Computed values

At the PET-OMat-S (machine-learned potential) level, a neutral Mo-on-Ru antisite in MoRu (P-6m2) (under +1.2% of biaxial strain in the (0001) plane, 36-atom cell, Mo-rich) shows a formation enthalpy of 0.8 eV.

According to AM05, a neutral P vacancy in NbP (I41md) (under +1% of biaxial strain in the (001) plane, 36-atom cell, P-rich) (remark: doubtful: it includes the strain energy of another functional's geometry) has a formation enthalpy of 4.4 eV.

According to MACE-MPA-0 (machine-learned potential), neutral He_i in δ-molybdenum mononitride (P63mc) (32-atom cell, N-rich) has a formation enthalpy of 0.6 eV.

According to PW91, neutral V_P in CuPt-ordered Ga2PAs (28-atom cell, from the pure elements) (remark: doubtful: it includes the strain energy of another functional's geometry) has a formation enthalpy of 3.1 eV.

According to LDA, neutral V_Hf (site 2 of 2) in Hf2GeSiO8 (I-4) (24-atom cell, from the pure elements) (remark: doubtful: it includes the strain energy of another functional's geometry) has a formation enthalpy of 18.6 eV.

According to PET-OMAD-S+D3(BJ) (machine-learned potential), neutral V_Zr in zirconium diselenide (Pca21) (24-atom cell, Se-rich) has a formation enthalpy of 2.0 eV.

According to WC, neutral Li_i in GaAlSb2 (Pm) (24-atom cell, from the pure elements) (remark: doubtful: it includes the strain energy of another functional's geometry) has a formation enthalpy of 0.0 eV.

At the PBEsol level, neutral O_i in NaCl-type indium monotelluride (32-atom cell, In-rich) shows a formation enthalpy of -0.7 eV.

At the PBE+D4 level, neutral Li_i in ZnI2O6 (P3) (27-atom cell, from the pure elements) (remark: doubtful: it includes the strain energy of another functional's geometry) shows a formation enthalpy of -1.7 eV.

At the PBEsol level, a neutral Zr vacancy in HfZrO4 (P-4m2) (48-atom cell, from the pure elements) shows a formation enthalpy of 16.5 eV.

At the MACE-MPA-0 (machine-learned potential) level, a neutral Ag vacancy (next to 6 Ag, 4 Au and 2 Pd) in PdAuAg2 (Pmm2) (32-atom cell, from the pure elements) shows a formation enthalpy of 0.7 eV.

At the PBEsol level, neutral Cu_i in Zn4GeSiO8 (I-4) (28-atom cell, from the pure elements) shows a formation enthalpy of 3.5 eV.

At the r2SCAN+rVV10 level, neutral V_Se in 2H-WSSe (24-atom cell, from the pure elements) shows a formation enthalpy of 3.0 eV.

According to r²SCAN, neutral F_i in germanium (R-3m) (under +2% of biaxial strain in the (111) plane, 32-atom cell, from the pure elements) (remark: doubtful: it includes the strain energy of another functional's geometry) has a formation enthalpy of -1.9 eV.

According to PBEsol, neutral H_i in calcite-type indium orthoborate (40-atom cell, from the pure elements) (remark: doubtful: it includes the strain energy of another functional's geometry) has a formation enthalpy of 1.4 eV.

According to PBEsol, neutral V_Ge in tantalum digermanide (P3212) (27-atom cell, Ta-rich) has a formation enthalpy of 1.1 eV.

According to PBE, neutral Ge_Sn (next to 2 Ge, 1 Si and 1 Sn) in Sn2Ge3Si3 (P1) (32-atom cell, from the pure elements) (remark: doubtful: it includes the strain energy of another functional's geometry) has a formation enthalpy of -0.3 eV.

At the PET-OMat-S (machine-learned potential) level, neutral V_Sn in Zn2SnGeO6 (R3) (40-atom cell, from the pure elements) shows a formation enthalpy of 8.7 eV.

At the PBE level, neutral V_La in LaPd2Zn (P63/mmc) (32-atom cell, from the pure elements) (remark: doubtful: it includes the strain energy of another functional's geometry) shows a formation enthalpy of 3.2 eV.

According to r²SCAN, neutral V_Zn in zinc tin arsenide (R3m) (28-atom cell, from the pure elements) has a formation enthalpy of 2.5 eV.

According to PBE, neutral Al_Sc (site 1 of 2) in Sc4AlN5 (C2/m) (30-atom cell, from the pure elements) has a formation enthalpy of 1.9 eV.

At the PBEsol+D3 level, neutral V_S (site 3 of 3) in Zn4S3Se (P3m1) (32-atom cell, from the pure elements) (remark: doubtful: it includes the strain energy of another functional's geometry) shows a formation enthalpy of 4.3 eV.

At the PBEsol level, neutral H_i in Hg2TeSe (P-4m2) (32-atom cell, from the pure elements) (remark: doubtful: it includes the strain energy of another functional's geometry) shows a formation enthalpy of 0.3 eV.

According to PET-OMat-S (machine-learned potential), a neutral Hf vacancy (site 1 of 2) in Hf2ZrTiSi4 (Pm) (32-atom cell, from the pure elements) has a formation enthalpy of 3.4 eV.